DFT results

- hexagonal La6In2Ga (P-62m, #189): DFT (r2SCAN) La 5d PDOS at EF (states/eV/La atom) 0.80, La 4f PDOS at EF (states/eV/La atom) 0.078, In 5s PDOS at EF (states/eV/In atom) 0.031, In 5p PDOS at EF (states/eV/In atom) 0.40, Ga 4s PDOS at EF (states/eV/Ga atom) 0.038, Ga 4p PDOS at EF (states/eV/Ga atom) 0.34
- trigonal Cs3Na2AgF9 (P-3m1, #164): DFT (r2SCAN) Ag 4d PDOS at EF (states/eV/Ag atom) 1.65, F 2p PDOS at EF (states/eV/F atom) 0.78
- Ti4GeC3 (P63/mmc): DFT (r2SCAN) Ti 3d PDOS at EF (states/eV/Ti atom) 0.52, Ge 4s PDOS at EF (states/eV/Ge atom) 0.010, Ge 4p PDOS at EF (states/eV/Ge atom) 0.13, C 2p PDOS at EF (states/eV/C atom) 0.050
- orthorhombic BaCa2Ag (Immm, #71): DFT (r2SCAN) Ba 5d PDOS at EF (states/eV/Ba atom) 1.23, Ca 3d PDOS at EF (states/eV/Ca atom) 0.68, Ag 4d PDOS at EF (states/eV/Ag atom) 0.031
- spinel CuCo2Se4 (Fd-3m): DFT (r2SCAN) Cu 3d PDOS at EF (states/eV/Cu atom) 0.31, Co 3d PDOS at EF (states/eV/Co atom) 0.54, Se 4p PDOS at EF (states/eV/Se atom) 0.46
- orthorhombic Cu3Zn4Ga (Pmma, #51): DFT (r2SCAN) Cu 3d PDOS at EF (states/eV/Cu atom) 0.069, Zn 3d PDOS at EF (states/eV/Zn atom) 0.007, Ga 4s PDOS at EF (states/eV/Ga atom) 0.050, Ga 4p PDOS at EF (states/eV/Ga atom) 0.33
- monoclinic Li3Sn2 (P21/m, #11): DFT (r2SCAN) Sn 5s PDOS at EF (states/eV/Sn atom) 0.046, Sn 5p PDOS at EF (states/eV/Sn atom) 0.32
- tetragonal manganese aluminum (MnAl) (I41/amd, #141): DFT (r2SCAN) Mn 3d PDOS at EF (states/eV/Mn atom) 0.45, Al 3p PDOS at EF (states/eV/Al atom) 0.20